At the r2SCAN+rVV10 level, P6₃/mmc BN(0001)/Fm3̄m MgS(100) shows an ideal work of separation (W_sep) of 0.324 J/m^2, a shortest distance across the interface of 3.47 Å and an interfacial dipole shift of -0.238 eV. At the r2SCAN+rVV10 level, Pmn21 Ag3PS4(100) on F-43m GaN(110) shows an ideal work of separation (W_sep) of 0.853 J/m^2, a shortest distance across the interface of 2.15 Å and an interfacial dipole shift of -0.637 eV. At the r2SCAN+rVV10 level, bilayer Sr(OH)2(H2O) shows a work of adhesion (Wad) of 0.610 J/m^2, an interlayer shear stiffness of 49.2 GPa/nm and an interlayer distance between facing atomic planes of 0.434 Å. According to r2SCAN+rVV10, F-43m BP(110) on P-3m1 SrMg2As2(10-11) has an ideal work of separation (W_sep) of 0.525 J/m^2, a shortest distance across the interface of 2.63 Å and an interfacial dipole shift of 1.18 eV. According to r2SCAN+rVV10, P6̄m2 WC(101̄0)/Fm3̄m Co₂MnAl(100) has an ideal work of separation (W_sep) of 5.99 J/m^2, a shortest distance across the interface of 1.97 Å and a contact potential difference Φ(WC) − Φ(Co₂MnAl) of 1.20 eV. At the r2SCAN+rVV10 level, Pm-3m TmAu(110) on F-43m CdSe(110) (remark: this method failed a lab check: work of separation) shows an ideal work of separation (W_sep) of 1.52 J/m^2. According to r2SCAN+rVV10, P4₂/mnm ZnF₂(110)/P4̄m2 CdZnTe₂(100) [zincblende (110)], fit 2 has an ideal work of separation (W_sep) of 0.318 J/m^2, a shortest distance across the interface of 2.39 Å and an interfacial dipole shift of 0.217 eV. According to r2SCAN+rVV10, Fm3̄m CoSi₂(110)/I4₁/a BaMoO₄(112), fit 2 (remark: this method failed a lab check: work of separation) has an ideal work of separation (W_sep) of 0.759 J/m^2. At the r2SCAN+rVV10 level, Fm3̄m Ni(100)/P4/ncc Sr₃SiO₅(100) (remark: this method failed a lab check: work of separation) shows an ideal work of separation (W_sep) of 1.13 J/m^2. According to r2SCAN+rVV10, P6₃/mmc InGaO₃(101̄2)/I4̄2d AgGaSe₂(110), fit 2 has an ideal work of separation (W_sep) of 1.04 J/m^2, a shortest distance across the interface of 1.81 Å and an interfacial dipole shift of 0.329 eV. According to r2SCAN+rVV10, Fm3̄m ThN(100)/Pm3̄m PbTiO₃(100) (remark: this method failed a lab check: work of separation) has an ideal work of separation (W_sep) of 2.52 J/m^2. According to r2SCAN+rVV10, Pna2₁ ZnGeN₂(010)/Pna2₁ MgSiN₂(010), fit 2 has an ideal work of separation (W_sep) of 4.61 J/m^2, a shortest distance across the interface of 1.75 Å and an interfacial dipole shift of 0.962 eV. According to r2SCAN+rVV10, Fd3̄m LaPt₂(111)/P3̄m1 PtSe₂(0001) has an ideal work of separation (W_sep) of 1.61 J/m^2, a shortest distance across the interface of 2.45 Å and a contact potential difference Φ(LaPt₂) − Φ(PtSe₂) of -1.54 eV. According to r2SCAN+rVV10, Im3̄m Na(110)/I4/mmm Y₂BiO₂(001), fit 2 has an ideal work of separation (W_sep) of 1.43 J/m^2, a shortest distance across the interface of 3.03 Å and a contact potential difference Φ(Na) − Φ(Y₂BiO₂) of -1.94 eV. At the r2SCAN+rVV10 level, P6₃/mmc NbSe₂(0001)/F4̄3m DyNiSb(110) (remark: this method failed a lab check: work of separation) shows an ideal work of separation (W_sep) of 1.55 J/m^2. At the r2SCAN+rVV10 level, Fm-3m Al(111) on Pnna BiNbO4(100), fit 2 (remark: this method failed a lab check: work of separation) shows an ideal work of separation (W_sep) of 1.71 J/m^2. At the r2SCAN+rVV10 level, P-3m1 Cs2PtC2(11-20) on Fm-3m NaF(100) shows an ideal work of separation (W_sep) of 0.327 J/m^2, a shortest distance across the interface of 2.74 Å and an interfacial dipole shift of -0.218 eV. According to r2SCAN+rVV10, P6₃/mmc Ho(101̄0)/P6₃/mmc Mg₃BN₃(101̄0) (remark: this method failed a lab check: work of separation) has an ideal work of separation (W_sep) of 2.13 J/m^2. According to r2SCAN+rVV10, Im3̄m Na(110)/Pna2₁ BiInO₃(010) (remark: this method failed a lab check: work of separation) has an ideal work of separation (W_sep) of 1.15 J/m^2. According to r2SCAN+rVV10, Pm3̄m BaMoO₃(100)/I4̄ Zr₃Te(100) has an ideal work of separation (W_sep) of 3.13 J/m^2, a shortest distance across the interface of 2.10 Å and a contact potential difference Φ(BaMoO₃) − Φ(Zr₃Te) of -0.0233 eV. According to r2SCAN+rVV10, Fm3̄m K₂Se(111)/P3̄m1 CaMg₂N₂(0001) has an ideal work of separation (W_sep) of 0.231 J/m^2, a shortest distance across the interface of 2.93 Å and an interfacial dipole shift of -1.27 eV. According to r2SCAN+rVV10, F-43m GaSb(110) on Pnma LaYO3(001) has an ideal work of separation (W_sep) of 1.40 J/m^2 and a shortest distance across the interface of 1.92 Å. At the r2SCAN+rVV10 level, P21/m MoTe2(001) on Pna21 ZnGeN2(100) (remark: this method failed a lab check: work of separation) shows an ideal work of separation (W_sep) of 0.489 J/m^2. At the r2SCAN+rVV10 level, Ag(111) bonded to Nb₂O₅(110) (remark: this method failed a lab check: a work of adhesion's change between two substrates) shows a separation work of 0.730 J/m^2, a W_adh (upper limit 2 × metal surface energy) of 0.734 J/m^2 and a contact angle of 114 °.